We ran DFT (PBEsol) on Fe2AcGe2 in I4/mmm and found that its volume is 17.7 Å³/atom. When Cu5RuO4 in C2/c is calculated with r2SCAN meta-GGA, the density is 6.62 g/cm³, the energy above competing phases is 133 meV/atom, the cohesive energy is 4.25 eV/atom and the states at Fermi level is 0.22 per eV per atom.